First-principles data

GGA-PBE run on HfTi3N4 in P4/mmm finished: electronic DOS in a window of about ±0.2 eV centered on the Fermi energy = 0.430 states/eV per atom
GGA-PBEsol run on 3C-Ag, at 1.5 GPa finished: a-axis length = 4.036 Å, density ρ = 10.90 g cm⁻³, mean nearest-neighbour distance = 2.854 Å, shortest center-to-vertex distance in the Ag coordination polyhedron = 2.854 Å, distance from Ag to its farthest first-shell neighbor = 2.854 Å, volumetric change = -1.206 % [measured: Ag (cubic close-packed, Fm-3m) at ambient pressure: density = 10.5 g/cm³; Ag (fcc, Fm-3m) at ambient pressure: a = 4.09 Å (300 K, derived from recommended density)]